Computed values

compound  space group  system  functional  result
tetragonal Hf2ZrTiO8  No. 82  +2.4% isotropic strain within the (100) plane  PBEsol  strain energy 9.490 meV/atom; mean in-plane normal stress in the tension-positive convention 6.184 GPa
thortveitite-type Cd2As2O7  -  ε_[001] = -1.2%, uniaxial  PBEsol  strain energy 0.448 meV/atom; uniaxial normal stress (compression negative) -0.762 GPa
Be12Pt  I4/mmm  +2.25% uniaxial strain along [001]  CHGNet 0.3.0 (machine-learned potential)  strain energy 1.593 meV/atom; uniaxial normal stress (compression negative) 2.664 GPa
rhombohedral AgTaO3  No. 167  ε_[1-100] = +3%, uniaxial  SevenNet-0 (machine-learned potential)  strain energy 1.572 meV/atom; uniaxial normal stress (compression negative) 2.614 GPa